First-principles data

Compound  Symmetry  Case  Method  Electron work function [eV]
RhCuAl2  P4/mmm  (110) surface, 8.4 Å film  PBEsol  4.76
TiRuGe  P4/nmm  (001) surface, 18.2 Å film  PBE  3.85
WMo  Cmmm  (100) surface, 4.7 Å film  PBEsol  4.23
NbWSe₄  Cm, #8  2D slab, 2 layers  optB88-vdW  5.76